Calculated properties

formula	symmetry	theory	result
BaIr4Si4	I4/m	r2SCAN	avg. Bader charge (Ba) 1.35 e; avg. Bader charge (Ir) -1.94 e; avg. Bader charge (Si) 1.60 e
Na2H2Te	C2/c	HSE06	calculated min. direct gap 3.75 eV; calculated E$_{g}$^SOC 3.46 eV; calculated direct gap E$_{g}$,dir with spin-orbit coupling included 3.52 eV
Ag$_{3}$MnBr$_{8}$	C2/m	r2SCAN+U+rVV10	avg. Bader charge (Ag) 0.65 e; avg. Bader charge (Mn) 1.35 e; avg. Bader charge (Br) -0.41 e
K$_{3}$NpO$_{4}$(OH)$_{2}$·2H$_{2}$O	P2$_{1}$/c	r2SCAN	energy offset between the first and second valence bands 0.00 eV